Simulation summary

formula & space group & case & theory & result \\
\hline
monoclinic IrPTe (001) & P2₁/c & 9.1 Å thin film & HSE06 & ionization potential 4.93 eV \\
tetragonal Y₂ZrN₃ & I4/mmm & neutral interstitial O, 30-atom simulation cell & r²SCAN & displacement d_max of the most displaced host atom 0.291 angstrom \\
tetragonal TiTe (titanium monotelluride) & P4/nmm & - & LDA & DOS near EF (about ±0.4 eV) 0.815 states/eV per atom \\
Hf6AgSb2 & - & (10-10) film, about 13 Å thick (on the ordered crystal's own axes), with Sc for the outermost Hf & r²SCAN & DOS near EF (about ±0.2 eV) 0.827 states/eV per atom \\